Computed values

When an O atom (bonded to 2 In and 2 Zn; 3.03 Å from the defect) at interstitial H (charge -1; as a hydroxyl; nearest metals Zn at 2.4 Å, Zn at 2.7 Å, Zn at 2.7 Å, In at 2.8 Å and In at 2.9 Å) in amorphous In-Zn oxide (In:Zn = 2:1) is calculated with r2SCAN (remark: not checked against measurements; a learned potential made the glass; it may ionize in a larger cell; metals trap two of the electrons, and in HSE06 such forms are almost never as stable as charge +1; includes a lasting rearrangement of the glass; without the cell's charged background, about 0.2 eV higher per unit of positive charge; with the core hole its sign may differ), the ΔEB(O 1s, initial state) with respect to the pristine-film O average is -0.07 eV and the initial-state oxygen 1s core-electron binding energy minus that of the same atom without the defect is -0.18 eV.
When the gas-phase protonolysis Zr(N(CH3)2)4 + HCl → Zr(N(CH3)2)3Cl + HN(CH3)2 is calculated with ωB97X-D3(BJ), the Zr-Cl bond length in the first product (bond formed by the reaction) is 2.42 angstrom, the Mayer bond order of the first product's new zirconium–chlorine bond is 0.97, the Hirshfeld partial charge on the Zr atom of the first product is 0.62 e, the length of the newly formed H–N bond in the second product is 1.01 angstrom and the Mayer bond order (MBO) of the newly formed H–N bond in the second product is 0.98.
When the Si–Ge bond oxidation reaction between SiH(OH)2-GeH3 (cluster representation of SiGe) and the aqueous H2O2/HF system (3 additional explicit water molecules, 1 M preassociated etchant, stepwise oxidation) is calculated with ωB97M-V/SMD//B3LYP-D4 (remark: this method missed its lab check; ωB97M-V's barriers for Ge and SiGe are far above those from measured etch rates), the ΔG‡ at 25 °C (maximum rise in G from the reactants or any prior minimum) is 85.3 kJ mol⁻¹ and the log10 of the per-bond transition state theory rate in s⁻¹ at 25 °C with 1 M preformed etchant complex is -2.2.
When the ligand transfer F* + SiBr4 → Br* + SiFBr3, which hands Br to a top Al atom (originally bonded to 6 F) on α-AlF3(01-12) at its sixfold-coordinated site (surface area of 1.92 nm² per cell) is calculated with ωB97M-V//r2SCAN+rVV10 (remark: r2SCAN+rVV10 missed its lab check on barriers; a more strongly bound state lies off this path; the saddle may be that of another motion), the highest overall barrier between any state and a later state, with the desorption step counted is 0.63 eV.
When Mo(acac)3 adsorbed on Mo(110) precovered with 1.1 acac per nm² (1.75 nm² cell, acac: acetylacetonate) is calculated with RPBE//rev-vdW-DF2 (remark: the same calculation in rev-vdW-DF2 missed its lab check on clean surfaces; the layer rearranges into a higher form than its reference, and a lower one may exist; the search may have missed a lower arrangement of the layer), the adsorption energy, with more negative values meaning stronger binding is -0.48 eV and the weakening of adsorption relative to the clean surface (positive if weaker) is 1.51 eV.
We ran HSE06 ΔSCF on r2SCAN+rVV10 geometries on a Cl atom (bonded to 2 Ga of the surface) of reacted SiMe3Cl (split into C3H9Si (on F) and Cl (on Ga)) on fluorinated β-Ga2O3(010), with 2.9 terminal F and 8.7 bridging F per nm² (coverage 0.73 per nm²) (remark: its lab check passed, but had no case like this; the surface is metastable, as it has a lower form; other products may be lower) and found that its Cl 2p3/2 core-level binding energy (CLBE, from the surface's pre-adsorption vacuum level, aligned to one measured peak) is 206.69 eV.
When an Y_{Al} center in wurtzite AlN (charge +1, spin 1/2, about Cs symmetry, nucleus: Al with 4 N at 1.87 to 1.90 Å, 4.53 Å from the atom with the most spin, mean of 2 alike) is calculated with DD-PBE0 on HSE06 geometries, the ²⁷Al quadrupolar coupling constant is -2.77 MHz and the Voronoi spin population of the atom is 0.005 electrons.
When an In atom (bonded to 5 O at 2.14 to 2.25 Å) in amorphous 2:1:2 indium-gallium-zinc oxide (defect-free, melt-quenched sample 7) is calculated with LAK on r2SCAN geometries (remark: such values missed their lab check, which had only other elements; a learned potential made the glass), the C_Q(¹¹⁵In) is 250 MHz.